[PBEsol on HSE06 geometries] rutile O2Ti (P42/mnm, No. 136), Ti-site Rh, charge +2, spin 3/2, about C2 symmetry, nucleus: Ti with 6 O at 1.80 to 2.19 Å, 3.07 Å from the atom with the most spin, mean of 2 alike (remark: not checked against measurements; the ground state is unsure): quadrupole coupling eQVzz/h of ⁴⁷Ti = 18.4 MHz
[r²SCAN on HSE06 geometries] antiferrodistortive O3SrTi, Ti-site vanadium, charge -1, spin 1, about C1 symmetry, nucleus: Ti with 6 O at 1.85 to 2.04 Å, 3.87 Å from the atom with the most spin (remark: not checked against measurements; some of the distortion may be the host's own): quadrupole coupling eQVzz/h of ⁴⁷Ti = -17.3 MHz
[DD-PBE0 on HSE06 geometries] monoclinic HfO2 (P21/c), Sn on Hf's site next to Ti on Hf's site, charge +1, spin 1/2, about C1 symmetry, nucleus: Ti with 7 O at 1.89 to 2.24 Å, part of the defect, 2.06 Å from the atom with the most spin (remark: not checked against measurements): quadrupole coupling eQVzz/h of ⁴⁷Ti = 10.2 MHz
[r²SCAN on HSE06 geometries] tetragonal HfO4Si (I41/amd, No. 141), defect pair of Si on the Hf site and Hf-site Ti, charge +1, spin 1/2, about C1 symmetry, nucleus: Ti with 7 O at 1.88 to 2.17 Å, part of the defect, 5.41 Å from the atom with the most spin (remark: not checked against measurements): quadrupole coupling eQVzz/h of ⁴⁷Ti = 22.1 MHz